{"compound": "Ir1 Nb8(010)", "space_group": "Fmmm", "system": "9.7 Å thick layer", "method": "LDA", "remark": "doubtful: it includes the strain energy of another functional's geometry", "surface formation energy [J m⁻²]": 3.26}
{"compound": "Sr2Sn2Bi", "space_group": "Cmmm", "system": "(110) surface, 13.1 Å film", "method": "GGA-PBEsol", "surface formation energy [J m⁻²]": 0.58}